DFT results

Compound; Symmetry; Case; Theory; Result
NiTaO4; I41md; (110) surface, 11.6 Å film; HSE; computed VBM–CBM gap 2.04 eV
Pt2HfO6; P-31m, No. 162; -; r2SCAN+D3(BJ); formation energy from the elements -1.62 eV atom⁻¹
Cd3SSeTe; Cc, No. 9; (010) slab, 11.3 Å film; r²SCAN; computed direct gap Eg,dir 1.612 eV
CaSrBa2O4; P4/mmm, No. 123; -; SevenNet-0 (machine-learned potential); "arithmetic mean of the Voigt and Reuss shear moduli 37.55 GPa; modulus of elasticity (Hill average) 96.63 GPa; ω_max(Γ) of the simulation cell 282.1 1/cm; νH 0.287; polycrystalline longitudinal sound velocity 5.010 km s⁻¹; transverse acoustic velocity vT in polycrystalline form 2.739 km s⁻¹"
CoAl5; P-3m1; Ge substituting for Al (site 2 of 3), 1 in 20; SevenNet-0 (machine-learned potential); substitution energy 0.10 eV
ZrRh2Cu; Fm-3m; Li substituting for Cu, 1 in 8; r²SCAN; "unit-cell edge length a 6.216 angstrom; mean dopant-site bond length (CN = 8) 2.688 angstrom; per-atom volume change ΔV/V0 -0.001 %"
AcZn2VN4; I-42m; (100) surface, 13.4 Å film; HSE; γ_surf 1.35 J/m2
Mo6W5V; Immm, No. 71; (001) slab, 19.9 Å film; HISS; computed VBM–CBM gap 0.00 eV
Ba2Se3; P-1; (010) surface, 4.9 Å film; optB88-vdW; valence band maximum below the vacuum level 4.23 eV
Pd3Co4; Immm, No. 71; (110) slab, 10.5 Å film; GGA-PBEsol; magnetic moment per atom 1.16 μB/atom
KB2SbO6; R-3, No. 148; Ti substitutional on Sb (Ti_Sb), 1 in 4; r2SCAN+D3(BJ)-ATM; "total spin magnetic moment of the cell 1 μ_B; maximum atom-resolved spin moment 0.091 μ_B"
Ir2Fe; P21/m, No. 11; -; PBEsol+DMFT; "maximum PM-phase persistent d-shell moment 1.112 μ_B; maximum instantaneous local moment of a d shell 2.130 μ_B"